Simulation summary

Crystal & Symmetry & System & Theory & a [Å] & Unit-cell edge length c [Å] & Average distance from the impurity site to its closest neighbour [Å] & Relative variation of the volume per atom [%] \\
\hline
Zr$_{2}$InGa$_{2}$ & No. 127 & silicon on the gallium site, doped with 25% silicon & r2SCAN & 6.954 & 3.954 & 2.384 & -1.201 \\